## Li-Zn-Sn compound Li2ZnSn in F-43m
r2SCAN results
theoretical density: 4.87 g/cm3
decomposition energy (negative if stable): -19 meV per atom
cohesion energy: 2.33 eV/atom
density of states at the Fermi level: 0.02 per eV per atom

## CsIF6 in Fm-3m
r2SCAN results
theoretical density: 2.48 g/cm3
decomposition energy (negative if stable): 48 meV per atom
cohesion energy: 2.91 eV/atom

## YBeNS in P6_3mc
r²SCAN+rVV10 results
theoretical density: 3.92 g/cm3
decomposition energy (negative if stable): 187 meV per atom
cohesion energy: 5.72 eV/atom

## molybdenum nickel osmium phosphide Mo2NiOsP2 in P-62m
r2SCAN results
theoretical density: 10.70 g/cm3
decomposition energy (negative if stable): 63 meV per atom
cohesion energy: 5.60 eV/atom
density of states at the Fermi level: 0.65 per eV per atom

## chromium molybdenum chloride CrMoCl6 in R3
r²SCAN+rVV10 results
theoretical density: 3.23 g/cm3
decomposition energy (negative if stable): 8 meV per atom
cohesion energy: 3.62 eV/atom

## Ni2BeSi in P21
r2SCAN results
theoretical density: 6.42 g/cm3
decomposition energy (negative if stable): -22 meV per atom
cohesion energy: 4.96 eV/atom
density of states at the Fermi level: 0.25 per eV per atom

## CrN in R-3m
r2SCAN results
theoretical density: 6.14 g/cm3
decomposition energy (negative if stable): 24 meV per atom
cohesion energy: 4.98 eV/atom
lab value: CrN (NaCl type, Fm-3m): density = 6.1 g/cm³ (X-ray density, X-ray powder diffraction), cohesive energy = 5.14 eV per atom

## La12Ni2Pb3 in I4/mmm
r2SCAN results
theoretical density: 7.32 g/cm3
decomposition energy (negative if stable): 68 meV per atom
cohesion energy: 4.19 eV/atom
density of states at the Fermi level: 0.90 per eV per atom

## vacancy-ordered double perovskite Cs2PtCl6 in Fm-3m
r2SCAN results
theoretical density: 4.05 g/cm3
decomposition energy (negative if stable): -200 meV per atom
cohesion energy: 3.17 eV/atom
lab value: density = 4.197 g/cm³

## gold rhenium bromide Au2ReBr6 in P-1
r²SCAN+rVV10 results
theoretical density: 6.92 g/cm3
decomposition energy (negative if stable): 68 meV per atom
cohesion energy: 2.93 eV/atom

## rubidium iron phosphide RbFe2P2 in I4/mmm, non-spin-polarized
r²SCAN+rVV10 results
theoretical density: 4.61 g/cm3
cohesion energy: 3.94 eV/atom
density of states at the Fermi level: 0.74 per eV per atom

## thallium molybdenum fluoride TlMoF6 in C2/m
r²SCAN+U results
theoretical density: 5.17 g/cm3
decomposition energy (negative if stable): 6 meV per atom

## lithium manganese nitride Li4MnN5 in P-3
PBE results
theoretical density: 1.90 g/cm3
decomposition energy (negative if stable): 145 meV per atom
cohesion energy: 3.97 eV/atom

## gadolinium bismuth hafnium oxide GdBiHfO2 in I4mm
r2SCAN results
theoretical density: 10.69 g/cm3
decomposition energy (negative if stable): 129 meV per atom
cohesion energy: 6.26 eV/atom
density of states at the Fermi level: 0.24 per eV per atom

## PCl13 in I-4
r²SCAN+D4 results
theoretical density: 1.93 g/cm3
decomposition energy (negative if stable): 2 meV per atom

## Na-Au-Ga compound NaAuGa in P-62m
r2SCAN results
theoretical density: 8.18 g/cm3
cohesion energy: 2.79 eV/atom
density of states at the Fermi level: 0.35 per eV per atom

## potassium indium chloride KIn4Cl5 in P-1
r²SCAN+rVV10 results
theoretical density: 3.71 g/cm3
cohesion energy: 3.03 eV/atom

## SmBO3 in Pnma
PBE results
theoretical density: 5.99 g/cm3
decomposition energy (negative if stable): 31 meV per atom

## lutetium copper rhodium sulfide LuCu2RhS4 in Pmc2_1
r2SCAN results
theoretical density: 6.30 g/cm3
decomposition energy (negative if stable): 86 meV per atom
cohesion energy: 4.62 eV/atom

## cerium actinium scandium oxide CeAcSc2O6 in Pmc2_1
r²SCAN+U results
theoretical density: 6.78 g/cm3
decomposition energy (negative if stable): 7 meV per atom

## ferroelectric SnPS3
r2SCAN results
theoretical density: 3.31 g/cm3
decomposition energy (negative if stable): -31 meV per atom
cohesion energy: 3.52 eV/atom
lab value: density = 3.54 g/cm³ (298 K)

## LiFe2O3 in C2/m
r²SCAN+U results
theoretical density: 4.99 g/cm3

## HB3O5 in P2_1/c
r2SCAN results
theoretical density: 1.83 g/cm3
decomposition energy (negative if stable): 17 meV per atom
cohesion energy: 6.19 eV/atom

## calcium lanthanum antimonide Ca3La2Sb4 in P-3m1
r²SCAN+rVV10 results
theoretical density: 4.44 g/cm3
cohesion energy: 4.10 eV/atom

## Cr-Pd-Au compound CrPdAu3 in Cmcm
r2SCAN results
theoretical density: 15.18 g/cm3
decomposition energy (negative if stable): 8 meV per atom
cohesion energy: 3.69 eV/atom
density of states at the Fermi level: 0.44 per eV per atom

## thallium vanadium oxide Tl3VO4 in I-42m
r2SCAN results
theoretical density: 7.21 g/cm3
decomposition energy (negative if stable): 90 meV per atom
cohesion energy: 4.37 eV/atom

## barium lanthanum sulfide BaLa2S6 in Pmn2_1
r²SCAN+rVV10 results
theoretical density: 4.46 g/cm3
decomposition energy (negative if stable): 35 meV per atom
cohesion energy: 5.22 eV/atom

## yttrium selenide YSe2 in P4/nmm
PBE results
theoretical density: 5.92 g/cm3
decomposition energy (negative if stable): 25 meV per atom
cohesion energy: 4.72 eV/atom
density of states at the Fermi level: 0.15 per eV per atom

## PCl3·H2O in P21
r²SCAN+D4 results
theoretical density: 1.80 g/cm3
decomposition energy (negative if stable): 76 meV per atom

## calcium carbide Ca2C3 in I4/mmm
r2SCAN results
theoretical density: 2.59 g/cm3
cohesion energy: 5.60 eV/atom

## potassium niobium tungsten oxide KNbWO6 in Ima2
r²SCAN+rVV10 results
theoretical density: 4.86 g/cm3
decomposition energy (negative if stable): 6 meV per atom
cohesion energy: 6.30 eV/atom

## dysprosium cobalt technetium oxide Dy2CoTcO6 in P2_1/m
r2SCAN results
theoretical density: 8.36 g/cm3
decomposition energy (negative if stable): 22 meV per atom